r2SCAN predicts that PdF4 (palladium fluoride) in Cmce has a ρ_calc of 4.93 g/cm³, a cohesive energy per atom of 2.80 eV per atom and an electronic density of states at the Fermi level N(EF) of 0.33 per eV per atom.

r2SCAN gives Sc2Li4P3Cl in P-3m1 a ρ_calc of 2.28 g/cm³, an E_compound − E_competing phases of 119 meV per atom and a cohesive energy per atom of 3.87 eV per atom.

r2SCAN predicts that LuHgBr3 (lutetium mercury bromide) in Pm-3m has a ρ_calc of 6.22 g/cm³, an E_compound − E_competing phases of 167 meV per atom and a cohesive energy per atom of 3.26 eV per atom.

r²SCAN+U predicts that LiFeO5As in P2/c has a ρ_calc of 3.82 g/cm³ and an E_compound − E_competing phases of 193 meV per atom.